HSE06 gives the trigonal Bi2CaO6 (11-20) surface (space group P-31m) (8.3 Å film) an electron affinity of 5.93 eV. GGA-PBEsol predicts that the (010) surface of KNaPdS2 (space group Cmc21) (5.5 Å film) has an electron affinity of 1.97 eV. GGA-PBEsol gives the orthorhombic BeHgS2 (010) surface (space group Pmn2_1) (15.3 Å film) an electron affinity of 4.25 eV. GGA-PBEsol gives the (100) surface of CdHg4Se2Te3 (space group I-4m2) (6.8 Å film) an electron affinity of 4.47 eV. LDA predicts that a (10-10) thin film of cadmium(II) selenide (CdSe) (about 11 Å thick) has an electron affinity of 4.70 eV. HISS+SOC gives the orthorhombic BaGeNi (010) surface (space group Pnma) (4.2 Å film) an electron affinity of 2.06 eV. HSE06 gives the orthorhombic BrF3K2Pd (010) surface (space group Amm2) (14.8 Å film) an electron affinity of 3.10 eV. GGA-PBEsol predicts that the orthorhombic NbPt2ScSn2 (100) surface (space group Pmn2_1) (4.4 Å film) has an electron affinity of 4.19 eV. rVV10 predicts that the tetragonal AuC2K (110) surface (space group P4/mmm) (14.9 Å film) has an electron affinity of 3.31 eV. GGA-PBEsol gives the (001) surface of CoSeS (space group P213) (5.6 Å film) an electron affinity of 4.73 eV. rev-vdW-DF2 predicts that a two-dimensional (2D) nanosheet of rhombohedral AgCF3O3S (space group R-3) (1 layer) has an electron affinity of 4.22 eV. HSE06 gives a neutral Se monovacancy (V_Se) in a sheet of Hf2Se6Sn (36-atom cell) an electron affinity of 5.17 eV. MS1 predicts that a two-dimensional (2D) nanosheet of monoclinic ClCuSeTe (space group P2_1/c) (3 layers) has an electron affinity of 4.08 eV. r²SCAN gives a two-dimensional (2D) nanosheet of tin(IV) selenide (SnSe2) an electron affinity of 5.24 eV. r²SCAN gives the rhombohedral AlAs3In4Sb2 (11-20) surface (space group R3m) (4.4 Å film) an electron affinity of 3.59 eV. r²SCAN predicts that the (100) surface of HoVO4 (space group I41/amd) (3.6 Å film) has an electron affinity of 5.10 eV. HSE06 gives the monoclinic AuCl4K5 (010) surface (space group C2/m) (6.7 Å film) an electron affinity of 1.36 eV. r²SCAN predicts that the (11-20) surface of CaAlSiH (space group P3m1) (6.2 Å film) has an electron affinity of 3.76 eV. r²SCAN predicts that the (010) surface of Zn2SiF8 (space group C2/m) (9.7 Å film) has an electron affinity of 4.37 eV. HISS gives the orthorhombic Ca2MgSe3 (100) surface (space group Immm) (8.1 Å film) an electron affinity of 2.81 eV. r2SCAN+D4 predicts that a two-dimensional (2D) nanosheet of monoclinic uranyl metaborate (UB2O6) (space group C2/c) (2 layers) has an electron affinity of 5.43 eV. r²SCAN gives the trigonal CdPb2SeTe2 (11-20) surface (space group P3m1) (10.9 Å film) an electron affinity of 3.76 eV. HSE06 gives the orthorhombic Cl4Cu2KTl (010) surface (space group I222) (11.0 Å film) an electron affinity of 2.63 eV. HISS predicts that the orthorhombic CdHg2Se5Zn2 (100) surface (space group Imm2) (4.2 Å film) has an electron affinity of 3.57 eV.